Calculated properties

When the (100) surface of HfO2 in P42/nmc (5.3 Å film) is calculated with MS2, the conduction band minimum below the vacuum level is 1.86 eV. In experiments on HfO2 (phase not stated), the electron affinity is 2.7 eV.
We ran GGA-PBE on Ga_{Si} (site 2 of 2) in alpha-N4Si3 in P31c (substituted fraction x = 1/12) (remark: doubtful) and found that its total spin magnetic moment of the cell is 0.499 Bohr magnetons and its maximum local spin moment is 0.081 Bohr magnetons.
We ran DFT-LDA on AlAs4Ga3 in Cm and found that its cell volume per atom is 22.4 Å³/atom.
We ran PBE+D3 on the (110) surface of stishovite (O2Si) (6.0 Å thick layer) and found that its ionisation energy is 8.14 eV. In experiments on O2Si (amorphous), the ionisation energy is 9.4 eV.
When V_{Hg}^{0} in wurtzite HgTe (Hg-rich case, periodic cell with 36 atoms) is calculated with r²SCAN, the E_form is 1.52 eV.
When a neutral Mg vacancy (next to 8 Mg and 4 Sn) in Mg2Sn in P-62m (36-atom cell) is calculated with DFT-LDA, the average outward breathing displacement of the defect's nearest neighbours is -0.052 angstrom and the largest displacement magnitude among host-lattice atoms is 0.203 angstrom.
We ran r²SCAN on As substituting for S (site 2 of 3) in ZrTiS3Se in P3m1 (1 in 12) and found that its electronic DOS in a window of about ±0.4 eV centered on the Fermi energy is 0.254 states/eV per atom.
We ran GGA-PBE on a two-dimensional (2D) nanosheet of In2S4Zn and found that its calculated energy gap between occupied and unoccupied states is 0.000 eV.